Calculated properties

r2SCAN predicts that substitutional Os on the W site at the maximum of the generalized stacking fault energy (GSFE) curve for 1/2[1-11] slip on the (110) plane in W (Im-3m, No. 229) has a Bader charge of Os at the site nearest the fault plane of -1.11 e, a nearest-neighbour distance of Os at the site closest to the fault plane of 2.653 angstrom, a net atomic charge of Os from Bader analysis, far from the fault of -1.16 e, a nearest-neighbor distance of Os far from the fault of 2.75 angstrom and a relaxation volume Ω_rel in the bulk-like region distant from the fault of -1.6 Å^3.
r2SCAN predicts that substitutional Os on the Cu site at the maximum of the generalized stacking fault energy (GSFE) curve for 1/6[11-2] slip on the (111) plane in Cu (Fm-3m, No. 225) has a Bader charge of Os at the site nearest the fault plane of -0.42 e, a nearest-neighbour distance of Os at the site closest to the fault plane of 2.506 angstrom, a net atomic charge of Os from Bader analysis, far from the fault of -0.42 e, a nearest-neighbor distance of Os far from the fault of 2.556 angstrom and a relaxation volume Ω_rel in the bulk-like region distant from the fault of 3.6 Å^3.
r2SCAN gives substitutional Os on the Ta site at the maximum of the generalized stacking fault energy (GSFE) curve for 1/2[1-11] slip on the (110) plane in Ta (Im-3m, No. 229) a Bader charge of Os at the site nearest the fault plane of -1.87 e, a nearest-neighbour distance of Os at the site closest to the fault plane of 2.689 angstrom, a net atomic charge of Os from Bader analysis, far from the fault of -1.89 e, a nearest-neighbor distance of Os far from the fault of 2.797 angstrom and a relaxation volume Ω_rel in the bulk-like region distant from the fault of -5.4 Å^3.
r2SCAN gives Os substituting for Rh at the (111) coherent twin boundary in Rh (Fm-3m, No. 225) a Bader charge of Os at the site nearest the fault plane of 0.17 e, a nearest-neighbour distance of Os at the site closest to the fault plane of 2.664 angstrom, a net atomic charge of Os from Bader analysis, far from the fault of 0.18 e, a nearest-neighbor distance of Os far from the fault of 2.669 angstrom and a relaxation volume Ω_rel in the bulk-like region distant from the fault of 0.2 Å^3.